Q: What does LAK on r2SCAN+rVV10 geometries give for P3̅m1 HfS2 with Cl at 1.7×10²¹ cm⁻³ on 5.56% of S sites (bulk layered crystal, periodic array of neutral dopants, at the undoped r2SCAN+rVV10 lattice, no spin-orbit coupling) (remark: not checked against measurements)?
A: The Fermi level position above the conduction band edge of the undoped host in the rigid-band approximation (RBA) at the same electron count is 0.179 eV and the rigid-band density of states at the Fermi level of the undoped host at the same electron concentration is 1.6e+22 per eV per cm³.

Task: estimate the r²SCAN result for anatase TiO2 (I41/amd) doped with Cl on 3.12% of the O sites (1.8×10²¹ cm⁻³) (periodic array of neutral dopants, at the undoped r2SCAN lattice, site symmetry m, no spin-orbit coupling) (remark: not checked against measurements).
Answer: E_F − E_C (undoped host with the same number of electrons in jellium) 0.450 eV

Task: estimate the LAK on r2SCAN geometries result for zinc-blende SiC (3C, F-43m) with 3.12% O substitution on the C sublattice (1.5×10²¹ dopants/cm³) (periodic array of neutral dopants, at the undoped r2SCAN lattice, site symmetry 3m, no spin-orbit coupling) (remark: not checked against measurements; another form is close in energy, and other methods may prefer it).
Answer: E_F − E_C (undoped host with the same number of electrons in jellium) 0.952 eV

Task: estimate the TASK on r2SCAN geometries result for In-site-doped In2O3 (Ia-3) with [Hf]/([Hf] + [In]) = 1.56% (4.8×10²⁰ cm⁻³) (periodic array of neutral dopants, site beside 6 O, at the undoped r2SCAN lattice, site symmetry 2, no spin-orbit coupling) (remark: not checked against measurements; another form is close in energy, and other methods may prefer it).
Answer: E_F − E_C (undoped host with the same number of electrons in jellium) 0.761 eV

Task: estimate the LAK on r2SCAN geometries result for InGaZnO4 (R3m) containing 1.4×10²¹ cm⁻³ of Ge_Zn defects (11.1% of Zn sites) (crystal with Ga and Zn in separate layers, periodic array of neutral dopants, at the undoped r2SCAN lattice, site symmetry m, no spin-orbit coupling) (remark: not checked against measurements).
Answer: E_F relative to the CB edge 1.838 eV

Q: What does HSE06 on r2SCAN geometries give for InAlP2:Si (P-4m2, [Si] = 6.8×10²⁰ cm⁻³, 6.25% of In sites) (ordered alloy, periodic array of neutral dopants, at the undoped r2SCAN lattice, no spin-orbit coupling) (remark: not checked against measurements; the sampled k-points may miss some valleys)?
A: The E_F relative to the CB edge is 0.256 eV.

Q: What does LAK on r2SCAN geometries give for InGaZnO4 (R3m) with Lu on 11.1% of the Zn sites (1.4×10²¹ cm⁻³) (crystal with Ga and Zn in separate layers, periodic array of neutral dopants, at the undoped r2SCAN lattice, no spin-orbit coupling) (remark: not checked against measurements)?
A: The E_F − E_C (undoped host with the same number of electrons in jellium) is 1.312 eV.

Q: What does HSE06 on r2SCAN geometries give for cubic BN (F-43m) with S on 6.25% of the N sites (5.3×10²¹ cm⁻³) (periodic array of neutral dopants, at the undoped r2SCAN lattice, no spin-orbit coupling) (remark: not checked against measurements)?
A: The Fermi level position above the conduction band edge of the undoped host in the rigid-band approximation (RBA) at the same electron count is 1.160 eV and the rigid-band density of states at the Fermi level of the undoped host at the same electron concentration is 7.8e+21 per eV per cm³.

Task: estimate the r²SCAN result for MgZnO2 (Pmc21) with H replacing 3.12% of the O atoms, i.e. 1.3×10²¹ H atoms per cm³ (ordered alloy, periodic array of neutral dopants, site beside 2 Mg and 2 Zn, at the undoped r2SCAN lattice, site symmetry m, no spin-orbit coupling) (remark: not checked against measurements; another form is close in energy, and other methods may prefer it).
Answer: E_F − E_C (undoped host with the same number of electrons in jellium) 1.101 eV

Q: What does r²SCAN give for cubic BN (F-43m) containing 5.3×10²¹ cm⁻³ substitutional Si on B sites (6.25% site fraction) (periodic array of neutral dopants, at the undoped r2SCAN lattice, no spin-orbit coupling) (remark: not checked against measurements)?
A: The E_F − E_C (undoped host with the same number of electrons in jellium) is 1.132 eV.

Q: What does TASK on r2SCAN geometries give for ZnO (P63mc) with Ge on 2.78% of the Zn sites (1.2×10²¹ cm⁻³) (periodic array of neutral dopants, at the undoped r2SCAN lattice, site symmetry 3m, no spin-orbit coupling) (remark: not checked against measurements; another form is close in energy, and other methods may prefer it)?
A: The Fermi level position above the conduction band edge of the undoped host in the rigid-band approximation (RBA) at the same electron count is 1.615 eV and the rigid-band density of states at the Fermi level of the undoped host at the same electron concentration is 3e+21 per eV per cm³.

Task: estimate the r²SCAN result for MgZnO2 (Pmc21) with Nb replacing 6.25% of the Zn atoms, i.e. 1.3×10²¹ Nb atoms per cm³ (ordered alloy, periodic array of neutral dopants, at the undoped r2SCAN lattice, no spin-orbit coupling) (remark: not checked against measurements).
Answer: E_F − E_C (undoped host with the same number of electrons in jellium) 1.101 eV

Task: estimate the TASK on r2SCAN geometries result for InGaZnO4 (R3m) with I on 2.78% of the O sites (1.4×10²¹ cm⁻³) (crystal with Ga and Zn in separate layers, periodic array of neutral dopants, site beside 1 Ga and 3 Zn, at the undoped r2SCAN lattice, no spin-orbit coupling) (remark: not checked against measurements).
Answer: E_F relative to the CB edge 1.257 eV

Q: What does TASK on r2SCAN geometries give for wurtzite CdSe (P63mc) with I on 1.39% of the Se sites (2.4×10²⁰ cm⁻³) (periodic array of neutral dopants, at the undoped r2SCAN+rVV10 lattice, no spin-orbit coupling) (remark: not checked against measurements)?
A: The Fermi level position above the conduction band edge of the undoped host in the rigid-band approximation (RBA) at the same electron count is 0.683 eV and the rigid-band density of states at the Fermi level of the undoped host at the same electron concentration is 7.1e+20 per eV per cm³.

Task: estimate the TASK on r2SCAN geometries result for cubic SrTiO3 (Pm-3m) containing 1.0×10²¹ cm⁻³ substitutional La on Sr sites (6.25% site fraction) (periodic array of neutral dopants, at the undoped r2SCAN lattice, no spin-orbit coupling) (remark: not checked against measurements; forms that distort the whole host were lower).
Answer: E_F relative to the CB edge 0.137 eV

Q: What does HSE06 on r2SCAN geometries give for Se-substituted GaP (F-43m, P-site dopant fraction 6.25%, dopant concentration 1.5×10²¹ cm⁻³) (periodic array of neutral dopants, at the undoped r2SCAN lattice, no spin-orbit coupling) (remark: not checked against measurements)?
A: The Fermi level position above the conduction band edge of the undoped host in the rigid-band approximation (RBA) at the same electron count is 0.336 eV and the rigid-band density of states at the Fermi level of the undoped host at the same electron concentration is 8.9e+21 per eV per cm³.